Simulation summary

Crystal & Case & Functional & In–As distance to the leaving group [Å] \\
\hline
intermediate, In-As cleavage in In(OH)$_2$(H$_2$O)-AsH$_2$ by H2O (aq), cluster model of InAs & 1 further explicit water, in pure water, hydrolysis; at this point: with the bond whole and no new group other than water on the metal & B3LYP-D4/C-PCM & 2.816 \\